{"formula": "CsMg4BiSb2", "sg": "P4/mmm", "xc": "r2SCAN+rVV10", "me* in the ab plane [m₀]": 0.33, "effective electron mass in the c direction [m₀]": 0.48}
{"formula": "monoclinic Ca2MgPoO6", "sg": "#14", "xc": "DFT (r2SCAN)", "electron effective mass along [010] [m₀]": 0.66, "effective mass of electrons at an angle of 3° to the normal of the ab plane [m₀]": 0.83, "electron m* at 3° relative to the a axis [m₀]": 0.93}
{"formula": "monoclinic Sr2VO3(PO4)", "sg": "#8", "xc": "DFT (r2SCAN)", "effective mass of electrons at an angle of 14° to the normal of the ab plane [m₀]": 5.2, "electron effective mass along [010] [m₀]": 11, "electron m* at 14° relative to the a axis [m₀]": 18}
{"formula": "trigonal CsK2F3", "sg": "#164", "xc": "DFT (r2SCAN)", "me* in the ab plane [m₀]": 0.46, "effective electron mass in the c direction [m₀]": 0.65}